Computed values

* Mo at the Rh/TaN coincidence phase boundary, (111) plane of Rh against the Ta-terminated (0001) plane of WC-type TaN, substituting on the most open Rh site, one solute atom per 1.00 nm², matched at 16:13 surface cells, rotated by 13.9°, TaN strained by 1.5% and 1.5%: r²SCAN (remark: not checked against measurements; an idealized interface, with no sites tried inside the TaN) segregation energy ΔE$_{seg}$ from a bulk Rh substitutional site (negative if bound) 1.01 eV
* Zn at the coincidence interface of Rh(111) with O-terminated α-quartz SiO2(0001), one solute atom per 0.81 nm², matched at 13:4 surface cells, rotated by 13.9°, SiO2 strained by -1.5% and -1.5%: GGA-PBEsol (remark: not checked against measurements; an idealized interface, with no sites tried inside the SiO2) energy change on moving the solute from a substitutional site in bulk Rh to the most stable segregation site -0.95 eV
* Ge segregant at the N-terminated Rh(111)/TiN(111) coincidence interface, on the highest-compression Rh site, 1 solute per 1.00 nm², 16:13 surface-cell ratio, 13.9° in-plane rotation, TiN under -0.4% and -0.4% strain: r²SCAN (remark: not checked against measurements; an idealized interface, with no sites tried inside the TiN) segregation energy ΔE$_{seg}$ from a bulk Rh substitutional site (negative if bound) -0.03 eV
* copper at the coincidence-lattice interface between Rh(111) and the N-terminated (000-1) face of wurtzite-structure AlN, on the highest-compression Rh site, 1 solute per 0.75 nm², 4:3 surface-cell ratio, 30° in-plane rotation, AlN under -0.1% and -0.1% strain: r²SCAN (remark: not checked against measurements; an idealized interface, with no sites tried inside the AlN) segregation energy ΔE$_{seg}$ from a bulk Rh substitutional site (negative if bound) -0.18 eV
* Rh (fcc) sigma-9 (221)[1-10] symmetric tilt boundary containing Mg, one segregated atom for every 0.87 nm² of boundary: RPBE (remark: the same calculation in r2SCAN missed its lab check) energy change on moving the solute from a substitutional site in bulk Rh to the most stable segregation site -0.16 eV
* Mg impurity at a coherent Rh(111)–Ru(0001) interface, area per solute 0.75 nm², surface cell ratio 1:1, relative rotation 0°, residual Ru strain -0.6% / -0.6%: GGA-PBEsol (remark: not checked against measurements; an idealized interface, with no sites tried inside the Ru) energy change on moving the solute from a substitutional site in bulk Rh to the most stable segregation site -0.01 eV
* Zn at the Rh(111)/α-Al$_{2}$O$_{3}$(0001) coincidence interface with Al-terminated α-Al$_{2}$O$_{3}$, solute coverage 1 atom per 0.75 nm², 3:1 coincidence cell, 30° rotation, Al$_{2}$O$_{3}$ strained -2.2% and -2.2%: RPBE (remark: not checked against measurements; an idealized interface, with no sites tried inside the Al2O3; the cell's two interfaces act on each other across the thin layer) energy change on moving the solute from a substitutional site in bulk Rh to the most stable segregation site -0.25 eV